1. underdense amorphous InGaZnO₄ of density 5.53 g/cm³, O atom (bonded to 2 In and 1 Zn at 1.93 to 2.06 Å), defect-free, quenched sample 6: r2SCAN with semicore states (remark: such values missed their lab check; a learned potential made the glass) quadrupole coupling C_Q of ¹⁷O 5.35 MHz